Computed values

* α-cristobalite SiO2(101) with 4.9 F per nm², ligand transfer F* + HCOOH → HCOO* + HF, which hands HCOO to a top Si atom (originally bonded to 3 O and 1 F), 1.63 nm² cell: ωB97M-V//r2SCAN+rVV10 (remark: r2SCAN+rVV10 missed its lab check on barriers) activation barrier (from the adsorbed state) 0.90 eV, transition-state energy (relative to the separated reactants) 0.46 eV, reverse barrier (from the adsorbed products) 0.40 eV, overall barrier (largest rise from any state to a later one, desorption included) 0.95 eV
* β-Si3N4(0001) with mixed NH2 (6.0 per nm²) and NH (6.0 per nm²) termination, reaction N-H* + V(NMe2)4 → N-V(NMe2)3* + HNMe2 (first ligand exchange), 1.50 nm² surface cell: ωB97M-V//r2SCAN+rVV10 (remark: r2SCAN+rVV10 missed its lab check on barriers) activation barrier (from the adsorbed state) 1.53 eV, transition-state energy (relative to the separated reactants) 0.83 eV, reverse barrier (from the adsorbed products) 0.32 eV
* Ge(111), with one H on each top Ge atom, etch step (*Ge)3GeCl + Cl2(g) → (*Ge)2GeCl2 + *GeCl (Cl2 breaking the Ge-Ge back bond), 1.25 nm² cell: r2SCAN+rVV10 (remark: this method missed its lab check on barriers; a lower path may exist) activation barrier (from the adsorbed state) 0.77 eV, transition-state energy (relative to the separated reactants) 0.50 eV, overall barrier (largest rise from any state to a later one) 0.77 eV
* H-Si(110) surface with each top Si atom singly terminated, etch step (*Si)(*SiH)Si(OH)2 + HF(g) → (*Si)SiF(OH)2 + *SiH2 (HF breaking the Si-Si chain bond; once the site has reacted with 1 H2O), 1.25 nm² surface cell: HSE06-D3(BJ)//r2SCAN+rVV10 with a ωB97M-V cluster correction (remark: r2SCAN+rVV10 missed its lab check on barriers) activation barrier (from the adsorbed state) 1.80 eV, transition-state energy (relative to the separated reactants) 1.30 eV, reverse barrier 1.96 eV